When monoclinic Hg$_2$MgSTe$_2$ (Cm) is calculated with GGA-PBEsol, the volume is 30.6 Å³/atom.
We ran GGA-PBEsol on trigonal AsGa$_2$In$_4$P$_5$ (P3m1) and found that its volume is 24.0 Å³/atom.
We ran GGA-PBEsol on orthorhombic Ag$_{13}$In$_3$ (Amm2) and found that its volume is 17.5 Å³/atom.
We ran SG4 on HfZrAg (P4/mmm) and found that its density of states within about 0.4 eV of the Fermi level is 0.636 states/eV per atom.
When tetragonal Ba$_2$GeO$_6$Ti (P4/mmm) is calculated with GGA-PBEsol, the volume is 12.2 Å³/atom.
When triclinic C$_{24}$H$_{20}$ClNO$_2$Te$_2$ (P$\bar{1}$) is calculated with rev-vdW-DF2, the calculated band gap is 0.74 eV.
We ran r²SCAN on rhombohedral B$_2$MnO$_6$Si (R$\bar{3}$) and found that its magnetic moment is 0.50 μB/atom.
We ran r²SCAN on trigonal F$_6$NiSr$_2$ (P$\bar{3}$m1) and found that its largest spin moment on one atom is 1.742 μB.
When La3Li3Sb4 (I-43d) is calculated with GGA-PBEsol, the volume is 24.2 Å³/atom.
We ran r²SCAN on rhombohedral CdPb$_2$S$_4$Sn (R$\bar{3}$m) (constrained to the Pb$_2$CdSnSe$_4$ lattice) and found that its mean distance to the nearest neighbour is 2.977 Å and its mean distance from the S site to its 6 nearest neighbours is 3.010 Å.
When hexagonal WC (P-6m2) (+0.75% biaxial strain in the (11-20) plane) is calculated with GGA-PBEsol, the density of states within about 0.2 eV of the Fermi level is 0.145 states/eV per atom, the energy relative to the unstrained cell is 2.880 meV/atom and the mean in-plane stress, positive in tension is 6.731 GPa.
We ran v2-sregTM on rhombohedral MgPt$_4$Sn$_2$Sr (R$\bar{3}$m) ([0001] axis strained uniaxially by +0.5%) and found that its density of states within about 0.2 eV of the Fermi level is 0.354 states/eV per atom.